Compound	Space group	System	Method	Remark	Result	expt.
CuAlSeTe	I2₁2₁2₁, orthorhombic	-	r2SCAN meta-GGA	-	calculated widest gap near the Fermi level 1.203 eV; calculated gap between filled and empty levels 1.203 eV	-
InSbSeTe₂	R3̄m, rhombohedral	-	HSEsol	-	calculated smallest direct gap 0.618 eV	-
Sc₃Ni₂Ga	P4/mmm, tetragonal	manganese at the nickel position, sublattice concentration 1/8	r2SCAN meta-GGA	-	density of states within about 0.4 eV of the Fermi level 0.603 states/eV per atom	-
GaAl₃BAs₅	R3m, rhombohedral	(112̄0) face, film thickness 5.8 Å	r2SCAN+D4	-	ionization energy 4.90 eV	-
Mn3Fe3Co2Ni4	P4mm	Pt substituting for Ni (site 1 of 4), 25% Pt	r2SCAN meta-GGA	-	density of states within about 0.4 eV of the Fermi level 0.759 states/eV per atom; spin polarisation near the Fermi level -20.51 %; largest spin moment on one atom 3.501 μB	-
Cd₂HgSSe₂	I4̄m2, tetragonal	(100) face, film thickness 4.3 Å	HSE06 hybrid DFT	-	surface energy 0.21 J/m2	-
Al₂PSb	I4̄2d, tetragonal	tin at the antimony position, sublattice concentration 1/16	DFT (PBEsol)	doubtful: the moment doesn't fit the electron count, so bands are partly filled on this k-mesh	net spin moment of the cell 0.746 μB; largest spin moment on one atom 0.105 μB	-
CrPd8	I4/mmm	-	r2SCAN meta-GGA	not the ground state	volume 14.8 Å³/atom	-
MnFe₅PtNi	Amm2, orthorhombic	-	BEEF-vdW	-	density of states within about 0.4 eV of the Fermi level 0.870 states/eV per atom; spin polarisation near the Fermi level -49.92 %; largest spin moment on one atom 3.384 μB	-
Nb₂C	Pnma, orthorhombic	(010) face, film thickness 7.7 Å	r2SCAN+SOC	-	calculated band gap 0.00 eV	bulk NbC0.5 (alloy, orthorhombic): band gap = 0 eV (a metal, no gap)
Gd2S3-type Sc₂O₃	Pnma, orthorhombic	(100) face, film thickness 8.4 Å	DFT-LDA	doubtful: it includes the strain energy of another functional's geometry	surface energy 1.13 J/m2	-
Zr₂PdSi₂	Immm, orthorhombic	(100) face, film thickness 7.6 Å	r2SCAN+SOC	-	density of states within about 0.2 eV of the Fermi level 0.780 states/eV per atom	-
RbSrCl3	Pnma	(001) surface, 7.6 Å film	r2SCAN meta-GGA	-	mean distance to the nearest neighbour 2.907 Å; distance between the film's outermost nuclei 6.327 Å; shortest distance between two atoms 2.768 Å	-
FePd2Ni5	I4/mmm	(100) surface, 9.1 Å film	EAM (force field)	-	surface energy 1.69 J/m2	-
Cu₁₁In₉	P2/m, monoclinic	lead at the indium position (site 1 of 5), sublattice concentration 1/18	r2SCAN meta-GGA	doubtful	substitution energy 0.87 eV	-
Ru₄Ni	Immm, orthorhombic	-	DFT-LDA	-	density of states within about 0.2 eV of the Fermi level 0.977 states/eV per atom	-
Sc₂PAs	P6₃/mmc, hexagonal	(112̄0) face, film thickness 5.6 Å	HSE06 hybrid DFT	doubtful: this k-mesh is coarse for a metal	ionization energy 4.56 eV	-
Ga₇P₄As₂Sb	R3m, rhombohedral	magnesium at the gallium position (site 3 of 7), sublattice concentration 1/21	r2SCAN meta-GGA	-	lattice constant a 3.959 Å; lattice constant c 68.80 Å; mean distance from the doped site to its 4 nearest neighbours 2.564 Å; change in volume per atom 0.644 %	-
NiSi2	Fm-3m	(311) surface, 4.9 Å film	optPBE-vdW	-	work function 4.95 eV	NiSi2 (Fm-3m): work function = 5.03 eV
Mg2RhSi	P63/mmc	(10-10) surface, 3.6 Å film	HSE06 hybrid DFT	-	calculated band gap 0.00 eV	-
CuB2SnO6	P-1	neutral Cu-on-B antisite, 30-atom cell	DFT (PBEsol)	-	calculated widest gap near the Fermi level 1.271 eV; calculated gap between filled and empty levels 0.171 eV	-
Co₃Zn₂Ge₂	R3̄m, rhombohedral	(0001) face, film thickness 12.9 Å	r2SCAN meta-GGA	-	work function 4.16 eV	-
CrRh₂Co	I4/mmm, tetragonal	neutral interstitial carbon, 32-atom supercell, referenced to the pure elements	r2SCAN meta-GGA	-	formation energy 0.22 eV	-
SrBi2O4	C2/m	Ba substituting for Sr, 1 in 4	r2SCAN+D3(BJ)	-	lattice constant a 19.36 Å; lattice constant b 4.353 Å; lattice constant c 6.078 Å; mean distance from the doped site to its 7 nearest neighbours 2.723 Å; change in volume per atom 1.782 %	-